At the r2SCAN molecular dynamics level, the recoil ejection of HfBr2 from the surface of reconstructed bare monoclinic HfO2(001) with 2.8 nm⁻² of O sites then each taken by 2 Br (HfBr2 (bridging ligands included) given a 11.77 eV kick normal to and out of the surface, 3 Hf-O and 2 Br-Hf bonds to the surface, Hf lying 2.47 Å below the top atom, 1.06 nm² lateral cell, 0 K, one MD run, desorbing fragment = kicked atoms with retained ligands, minus any fragments that broke loose) (remark: may be off, as the trajectory didn't conserve energy well) shows a greatest force pulling the departing fragment back of 5.80 eV/Å and a rise of the departing fragment at the greatest force of 0.98 Å.
According to rev-vdW-DF2, the reaction Co(tmeda)Cl2* → Co(tmeda)Cl* + Cl* on Si-terminated CoSi2(111) precovered with 2.7 N(CH3)2 per nm² (1.49 nm² cell, tmeda: tetramethylethylenediamine) (remark: this method missed its lab check on clean surfaces' barriers; only an estimate, as no saddle converged) has an energy of the transition state relative to the gas-phase reactant of -1.64 eV.
According to PBEsol on HSE06 geometries, a complex of H in an interstitial position and a Nb substitutional on Zr in monoclinic ZrO2 in P21/c (charge +1, spin 1/2, about C1 symmetry, nucleus: Nb with 7 O at 2.05 to 2.21 Å and 1 H at 2.34 Å, part of the defect and with the most spin) (remark: transition-metal guests' couplings missed their lab check; much of the isotropic part may be the PAW potential's error; the PAW potential put a test molecule's isotropic part far off; the orbital term is left out, and may be large) has an isotropic ⁹³Nb hyperfine coupling a of -139 MHz.
According to r2SCAN+rVV10 on rev-vdW-DF2 geometries, an ordered monolayer of the phosphonic acid C6H2F5O3P (R-PO(OH)2 → RPO3H* + ½ H2, R = pentafluorophenyl) on (111) face of bare aluminum (remark: this kind of calculation missed its lab check) has a packing density with the lowest energy per molecule (out of 2.9, 3.63 and 4.15) of 4.15 molecules/nm².
According to PBEsol ΔSCF on r2SCAN+rVV10 geometries, a C atom (bonded to H and 2 C, and to Cu of the surface; one of 5 alike) of intact adsorbed aniline on bare Cu(100) (coverage 0.99 per nm²) (remark: not checked against measurements) has a core-level C 1s binding-energy shift (relative to C bonded to H and 2 C in gaseous aniline, a mean over 5 such atoms, after adding the adsorbate-free surface's work function) of -0.53 eV.
According to DFT (PBEsol), Cl diffusion along the Σ3 (112)[1-10] symmetric tilt grain boundary in fcc Rh (remark: the same calculation in r2SCAN missed its lab check) has an activation energy including any defect formation (along [1-10]) of 1.33 eV and an activation energy including any defect formation (along [11-1]) of 2.47 eV.
According to ωB97M-V/SMD//B3LYP-D4, the second transition state in the aqueous cleavage of the Si-Cl bond of Si(SiH3)3-Cl (a cluster model of silicon after a halogen's etch) by water (4 further explicit waters, in pure water, associative path; at this point: Si-Cl breaks and H transfer) has a Si-Cl Wiberg bond order (bond to the leaving group) of 0.22, an intrinsic atomic orbital charge on the central Si of 0.39 e and an intrinsic atomic orbital charge on the leaving Cl of -0.72 e.
According to r2SCAN ΔSCF on r2SCAN+rVV10 geometries, a surface Ru atom (bonded to 2 H and 9 Ru; level with the adsorbate-free surface's top heavy atom; one of 3 alike) beside reacted Mo(NtBu)2(NMe2)2 (turned into C12H31MoN4 (with H from the slab, with no bond to the surface)) on Ru(0001) slab with H adatoms in threefold fcc sites at full monolayer coverage (coverage = 0.63/nm2) (remark: its lab check passed, but had no case like this; other products may be lower) has a core-level Ru 3d5/2 binding energy (from the Fermi level, calibrated to one measured line) of 279.71 eV, a core-level Ru 3d5/2 binding-energy shift (relative to the substrate's own line) of -0.29 eV, an initial-state part of the Ru 3d5/2 shift (relative to the substrate's own line) of -0.22 eV and a final-state (screening) part of the Ru 3d5/2 shift (relative to the substrate's own line) of -0.07 eV.
According to r2SCAN on HSE06 geometries, a complex of a N substitutional on O and a Ga substitutional on Hf in ordered Hf0.5Zr0.5O2 in Pc (polar orthorhombic phase, Hf and Zr in alternate (001) planes, charge -1, spin 1/2, on the O site with 2 Hf and 1 Zr at a mean 2.11 Å, about C1 symmetry, nucleus: Zr with 6 O at 2.02 to 2.31 Å and 1 N at 2.25 Å, 2.25 Å from the atom with the most spin) (remark: this charge is never the stable one; the isotropic part is numerically unsure by about 3 MHz; the isotropic part lacks core polarization; in a test radical the isotropic part was over 25% off the all-electron value) has an isotropic ⁹¹Zr hyperfine coupling a of 10.7 MHz.
At the HSE06 on r2SCAN geometries level, an extra Rh atom in amorphous Y2Si2O7 (charge 0, mean over cells) (remark: not checked against measurements; a learned potential made the glass; a lower path may be missing) shows a barrier to migrate 10 Å from its lowest site of 1.46 eV.
According to HSE06 ΔSCF on r2SCAN+rVV10 geometries, a surface Ti atom (bonded to 4 O, and to O of the adsorbate; 1.5 Å below the adsorbate-free surface's top heavy atom) beside the adsorbed product of the step OH* + AcOH → OAc* + H2O on TiO2(001) (anatase, hydroxylated, terminal OH at 4.7 nm⁻²) (coverage = 0.78/nm2) (remark: the real surface's full reconstruction is left out; its calibration, in a metal, may not carry over; the product may have lower forms; less sure for a transition metal in a compound) has a core-level Ti 2p3/2 binding energy (from the vacuum level of the adsorbate-free surface, calibrated to one measured line) of 463.61 eV.
At the r2SCAN meta-GGA level, polar orthorhombic (Pca21) Hf0.5Zr0.5O2 with Sn on 6.25% of the cation sites ((001) film, in-plane biaxial strain -2%, a single quasi-random Hf15Zr15Sn2O64 configuration, best (lowest) unconstrained path found for reversing P in 32 f.u.) (remark: not checked against measurements; the path passes a structure below both polar states) shows a switching barrier of 31.6 meV per formula unit.